DFT results

| formula | system | method | remark | Bader charge of Hf (ground state) [e] | Bader charge of Hf (with the core hole, counting its charge) [e] | range of the initial-state Hf 4f7/2 shifts over the like atoms (highest less lowest) [eV] |
|---|---|---|---|---|---|---|
| bare, unpassivated (001) surface of the monoclinic polymorph of HfO₂ | surface Hf atom (bonded to 5 O, and to F of the adsorbate; 0.9 Å below the adsorbate-free surface's top heavy atom; one of 2 alike) beside reacted XeF2 (split into Xe (on Hf) and 2 × F (on Hf)), surface coverage 0.95 nm⁻² | r2SCAN on r2SCAN+rVV10 geometries | the surface is metastable, as it has a lower form; other products may be lower | 2.64 | 2.79 | 0.09 |